transition-state theory on rev-vdW-DF2//r²SCAN+rVV10 gives H2 adsorbed on TiN(111), with a full layer of O in the places of the next N, and H on one O in three, carrying the product of O-H* + Ru(acac)2(CO)2 → O-Ru(acac)(CO)2* + Hacac (1.62 nm² cell, gas at 10 Pa) (remark: not checked against measurements; the precursor's own reaction is doubtful) a log10(equilibrium coverage) of the molecularly adsorbed species at 250 °C, as a fraction of sites and with reactions neglected of -7.8.
transition-state theory on optB88-vdW//r²SCAN+rVV10 predicts that tetrakis(dimethylamido)molybdenum adsorbed on a full inhibitor layer of bis(dimethylamino)dimethylsilane (bound by SiMe2(NMe2)2 + H* → SiC4H12N* + C2H7N; 2.1 per nm²), less one molecule per cell, on a-SiO2 (4.1 OH/nm²) (1.45 nm² cell, gas at 10 Pa) (remark: not checked against measurements; one patch of a glass that a learned potential made; the reference layer relaxed to a lower form; the slab has a lower form; with estimated vibrations) has a log10(equilibrium coverage) of the molecularly adsorbed species at 250 °C, as a fraction of sites and with reactions neglected of -5.9.
transition-state theory on r²SCAN+rVV10 predicts that ZrCl4 adsorbed on a full inhibitor layer of (dimethylamino)trimethylsilane (bound by SiMe3(NMe2) + H* → SiC3H9* + C2H7N; 2.5 per nm²), less one molecule per cell, on amorphous HfO2 with 6.7 OH per nm² (1.19 nm² cell, gas at 10 Pa) (remark: not checked against measurements; one patch of a glass that a learned potential made; with estimated vibrations) has a log10(equilibrium coverage) of the molecularly adsorbed species at 250 °C, as a fraction of sites and with reactions neglected of 0.0.
transition-state theory on optB88-vdW//r²SCAN+rVV10 predicts that (2,4-dimethylpentadienyl)(ethylcyclopentadienyl)ruthenium adsorbed on a full inhibitor layer of ethanol (bound by EtOH → C2H5O* + ½ H2; 5.7 per nm²) on pristine Ru(0001) (1.57 nm² cell, gas at 10 Pa) (remark: not checked against measurements; with estimated vibrations) has a log10(equilibrium coverage) of the molecularly adsorbed species at 250 °C, as a fraction of sites and with reactions neglected of -8.4.
transition-state theory on r²SCAN+rVV10 predicts that MoCl5 adsorbed on a full inhibitor layer of (dimethylamino)trimethylsilane (bound by SiMe3(NMe2) → SiC5H14N* + ½ H2; 1.9 per nm²), less one molecule per cell, on bare Cu(110) (1.08 nm² cell, gas at 10 Pa) (remark: not checked against measurements; the inhibitors move aside, over an unknown barrier; with estimated vibrations) has a log10(equilibrium coverage) of the molecularly adsorbed species at 400 °C, as a fraction of sites and with reactions neglected of 0.0.
transition-state theory on HSE06-D3(BJ)//r²SCAN+rVV10 predicts that MoO2Cl2 adsorbed on a full inhibitor layer of aniline (bound by aniline + OH* → C6H6N* + H2O; 4.9 per nm²) on hydroxyl-covered wurtzite ZnO(0001) (bridging OH coverage 5.6 nm⁻²) (1.44 nm² cell, gas at 10 Pa) (remark: not checked against measurements; the polar slab has an unscreened field; with estimated vibrations) has a log10(equilibrium coverage) of the molecularly adsorbed species at 400 °C, as a fraction of sites and with reactions neglected of -10.1.
transition-state theory on optB88-vdW//r²SCAN+rVV10 gives triisobutylaluminium adsorbed on a full inhibitor layer of butanethiol (bound by BuSH → C4H9S* + ½ H2; 6.1 per nm²), less one molecule per cell, on pristine W(110) (1.48 nm² cell, gas at 10 Pa) (remark: not checked against measurements; the reference layer relaxed to a lower form; with estimated vibrations) a log10(equilibrium coverage) of the molecularly adsorbed species at 250 °C, as a fraction of sites and with reactions neglected of -6.5.